First-principles data

SmIr2Si2 (space group I4/mmm), (104) surface by r2SCAN meta-GGA → surface energy 1.86 J/m2
tetragonal Hf$_{4}$MoTe$_{4}$(110) surface (space group I4/m, No. 87), slab: large by r2SCAN meta-GGA → adsorption energy of N by r2SCAN -0.55 eV
Bi3Sb3F22 (space group P1) by HSE06 hybrid DFT → computed least direct gap 5.49 eV, density 4.71 g/cm³
Bi12IrTa2ReO28 (space group P1), (110) surface by r2SCAN meta-GGA (remark: perhaps lowered by a distortion) → surface energy 0.58 J/m2
trigonal Li$_{2}$CoN (space group P$\bar{3}$m1, No. 164) by r2SCAN meta-GGA → lead of parallel spins over the best other order -234 meV per magnetic atom
trigonal Rh$_{5}$CuIn$_{6}$(11$\bar{2}$0) surface (space group P$\bar{3}$m1, No. 164) by r2SCAN+rVV10 → work function 4.70 eV
Sc2TiCO2 (space group P63/mmc), (10-10) surface by r2SCAN meta-GGA → surface energy 1.52 J/m2
tetragonal AgCu$_{2}$NbSe$_{4}$ (space group P$\bar{4}$2m, No. 111), H$_{\mathrm{i}}$ by r2SCAN, against HSE06's band edges → defect's donor level, below the conduction-band bottom 0.99 eV, defect's acceptor level, above the valence-band top 1.20 eV, defect's deepest level, from the nearer band edge 0.99 eV, formation energy of interstitial H⁺ at the valence-band top 1.18 eV
orthorhombic Sr$_{3}$LaMnCrO$_{8}$ (space group Amm2, No. 38) by r2SCAN+U → largest atomic moment 2.51 μB, magnetisation 0.00 T, lead of parallel spins over the best other order -89 meV per magnetic atom
triclinic Bi$_{2}$Cr$_{5}$O$_{18}$ (space group P1, No. 1) by r2SCAN+rVV10 → computed band gap 2.16 eV
orthorhombic ThVB$_{2}$ (space group Pnma, No. 62) by r2SCAN meta-GGA → formation energy -0.40 eV/atom
TaNb4S4 (space group I4/m) by DFT (PBEsol) → volume 16.8 Å³/atom
orthorhombic ordered Cs$_{0.5}$Rb$_{0.5}$Se (space group Pmc2$_{1}$, No. 26) by r2SCAN+rVV10 → volume 34.8 Å³/atom
rhombohedral Sc$_{3}$GaO$_{6}$ (space group R$\bar{3}$, No. 148) by r2SCAN meta-GGA → bulk modulus 190 GPa
trigonal Fe$_{2}$Co (space group P$\bar{3}$m1, No. 164) by r2SCAN meta-GGA → density 8.27 g/cm³, energy above competing phases 6 meV/atom, cohesive energy 4.84 eV/atom, states at Fermi level 0.39 per eV per atom
tetragonal LuPa$_{3}$N$_{4}$ (space group P4/nmm, No. 129) by DFT (PBEsol) → bulk modulus 227 GPa
tetragonal PbBi$_{2}$V$_{2}$MoO$_{12}$ (space group P$\bar{4}$, No. 81) by r2SCAN meta-GGA → formation energy -2.02 eV/atom
tetragonal BaYPd$_{4}$Ge$_{2}$Si$_{2}$ (space group P4/mmm, No. 123) by r2SCAN meta-GGA → bulk modulus 82 GPa
tetragonal KNaTlGaF$_{6}$ (space group P4$_{2}$/mmc, No. 131) by r2SCAN meta-GGA → net magnetic moment 0.00 μB/atom
CuAlSi2N4 (space group I-4), (110) surface by r2SCAN+rVV10 → ionization energy 5.13 eV
monoclinic In$_{6}$S$_{7}$ (hexaindium heptasulfide) (space group P2$_{1}$/m, No. 11) by a search for surface states (r2SCAN) (remark: may differ on a face or cut of like energy) → computed reach of empty surface states into the gap 0.02 eV, computed reach of filled surface states into the gap 0.00 eV, computed part of the gap that surface states fill 0.02 eV
triclinic Pt$_{4}$Bi$_{3}$Sb$_{5}$ (space group P1, No. 1) by r2SCAN meta-GGA → net magnetic moment 0.00 μB/atom
tetragonal TiV$_{4}$Ag(001) surface (space group P4/nmm, No. 129) by r2SCAN meta-GGA → work function 3.94 eV
monoclinic LiVO$_{3}$ (lithium metavanadate) (space group P2$_{1}$/c, No. 14), neutral v$_{\mathrm{O}}$, O-rich conditions by r2SCAN+U → formation energy 2.61 eV